First-principles data

At the r2SCAN level, VFeRhPt (space group Pmmm, no. 47) (-0.5% uniaxial strain along [001]) (remark: doubtful; without LO-TO splitting) shows a maximum zone-center phonon frequency (no LO-TO splitting) of 222 cm-1.